Formula & Space group & measured & Theory & Result \\
\hline
HgIn2Te4 & P-42m & HgIn2Te4 (defect chalcopyrite, I-4): density 6.3 g/cm³ (structure assignment uncertain) & r2SCAN+rVV10 & ρ 6.34 g/cm3; formation energy with respect to competing phases -12 meV/atom; E_coh 2.67 eV/atom \\
hexagonal V4Au5N3 & P-6m2 & - & r2SCAN & ρ 13.33 g/cm3; formation energy with respect to competing phases 92 meV/atom; E_coh 4.81 eV/atom; Fermi-level density of states 0.31 per eV per atom \\
ZnBeS2 & R3m & - & r2SCAN & ρ 3.39 g/cm3; formation energy with respect to competing phases 51 meV/atom; E_coh 3.85 eV/atom \\
trigonal KCu3S2 & P-3m1 & KCu3S2 (CsAg3S2 type, C2/m): density 4.46 g/cm³ (X-ray density, X-ray diffraction) & r2SCAN+rVV10 & ρ 3.64 g/cm3; formation energy with respect to competing phases 25 meV/atom; E_coh 3.81 eV/atom \\
tetragonal Ti2V2W3Zn & P4mm & - & r2SCAN & ρ 11.16 g/cm3; E_coh 5.60 eV/atom; Fermi-level density of states 0.875 per eV per atom \\
tetragonal CdGe7P2 & I-4m2 & - & r2SCANh & ρ 5.01 g/cm3; formation energy with respect to competing phases 42 meV/atom \\
monoclinic Ti3W2ReSi12 & P2 & - & r2SCAN & ρ 7.08 g/cm3; formation energy with respect to competing phases 32 meV/atom; E_coh 5.61 eV/atom; Fermi-level density of states 0.33 per eV per atom \\
fcc gallium & - & Ga (Cmce): cohesive energy 277 kJ/mol (enthalpy of atomization); Ga (alpha (A11), Cmce): density 5.91 g/cm³ & r2SCAN & ρ 6.43 g/cm3; E_coh 2.69 eV/atom; Fermi-level density of states 0.379 per eV per atom \\
monoclinic Sc2HfAu3 & P2_1/m & - & r2SCAN & ρ 11.99 g/cm3; formation energy with respect to competing phases 11 meV/atom; E_coh 4.87 eV/atom; Fermi-level density of states 0.46 per eV per atom \\
rhombohedral AgScS2 & R3m & - & r2SCAN+rVV10 & ρ 4.38 g/cm3; formation energy with respect to competing phases 10 meV/atom; E_coh 4.81 eV/atom \\
trigonal Ge5Te6Cl8 & P-3 & - & r2SCAN+rVV10 & ρ 3.88 g/cm3; formation energy with respect to competing phases 86 meV/atom; E_coh 2.96 eV/atom; Fermi-level density of states 0.23 per eV per atom \\
monoclinic MnHg2In4Pb2 & C2/m & - & r2SCAN & ρ 9.64 g/cm3; E_coh 2.11 eV/atom; Fermi-level density of states 0.41 per eV per atom \\